Simulation summary

## bare Ti(0001), ordered monolayer of the thiol C6H6S (R-SH → RS* + ½ H2, R = phenyl), 4.49 molecules per nm², 2 per cell
rev-vdW-DF2 results
remark: not checked against measurements; r2SCAN+rVV10's magnetism here may be an artefact
bare-surface work function Φ_0: 4.59 eV